## 4H-BaRhO3 (P63/mmc)
r2SCAN+DMFT at 600 K results
relative change in resistivity for a tenfold reduction in the assumed scattering rate: 59 %

## Fe2CuGe2 (#51)
r2SCAN+DMFT at 600 K with a fixed double counting results
relative change in resistivity for a tenfold reduction in the assumed scattering rate: 47 %

## Nb2Mn3Ni (#194), u: 5.7, j: 1.1, double counting: fixed, bands: r2scan, kelvin: 600
r2SCAN+DMFT at 600 K with U = 5.7 eV, J = 1.1 eV and a fixed double counting results
relative change in resistivity for a tenfold reduction in the assumed scattering rate: 2 %
DMFT power factor in the paramagnetic state at 600 K: 0.0 μW/(cm K²)
electronic thermal conductivity κ_e in the paramagnetic state at 600 K from DMFT: 11.4 W m⁻¹ K⁻¹

## VCo4Be3 (#123)
r2SCAN+DMFT at 600 K with a fixed double counting results
relative change in resistivity for a tenfold reduction in the assumed scattering rate: 88 %

## Fe3Al (#225), u: 2.5, j: 0.82, double counting: fixed, bands: r2scan, kelvin: 600
r2SCAN+DMFT at 600 K with U = 2.5 eV, J = 0.82 eV and a fixed double counting results
relative change in resistivity for a tenfold reduction in the assumed scattering rate: 10 %
DMFT power factor in the paramagnetic state at 600 K: 6.2 μW/(cm K²)
electronic thermal conductivity κ_e in the paramagnetic state at 600 K from DMFT: 6.6 W m⁻¹ K⁻¹

## Sr5Ti5O13 (#2), double counting: fixed, bands: r2scan, kelvin: 600
r2SCAN+DMFT at 600 K with a fixed double counting results
relative change in resistivity for a tenfold reduction in the assumed scattering rate: 62 %

## half-Heusler MnPtSb
r2SCAN+DMFT at 600 K with a fixed double counting results
relative change in resistivity for a tenfold reduction in the assumed scattering rate: 5 %
DMFT power factor in the paramagnetic state at 600 K: 1.2 μW/(cm K²)
DMFT electronic thermal conductivity κ_e at 600 K: 8.9 W m⁻¹ K⁻¹

## Fe2Al (#164)
r2SCAN+DMFT at 600 K with a fixed double counting results
relative change in resistivity for a tenfold reduction in the assumed scattering rate: 9 %
DMFT power factor in the paramagnetic state at 600 K: 0.1 μW/(cm K²)
electronic thermal conductivity κ_e in the paramagnetic state at 600 K from DMFT: 12.9 W m⁻¹ K⁻¹